r2SCAN+rVV10 on rescaled r2SCAN geometries run on CoSi2 (Fm-3m), one H atom captured by the Si monovacancy (remark: not checked against measurements) finished: base-10 logarithm of the number of vacancies per host atom needed to bind half of the hydrogen atoms at 100 °C = -13.6, base-10 logarithm of the number of vacancies per host atom needed to bind half of the hydrogen atoms at 400 °C = -7.7, base-10 logarithm of the number of vacancies per host atom needed to bind half of the hydrogen atoms at 800 °C = -5.0
RPBE on rescaled r2SCAN geometries run on WSi2 (I4/mmm), one H atom captured by the Si monovacancy (remark: not checked against measurements) finished: base-10 logarithm of the number of vacancies per host atom needed to bind half of the hydrogen atoms at 100 °C = -22.4, base-10 logarithm of the number of vacancies per host atom needed to bind half of the hydrogen atoms at 400 °C = -12.7, base-10 logarithm of the number of vacancies per host atom needed to bind half of the hydrogen atoms at 800 °C = -8.2